{"compound": "Pt6ZrSi4", "space_group": "P-6m2", "system": "lattice parameters set to ZrNi6Si4 values", "method": "MACE-MPA-0 (machine-learned potential)", "lowest optical phonon at the zone centre (negative if imaginary) [cm⁻¹]": 62.43}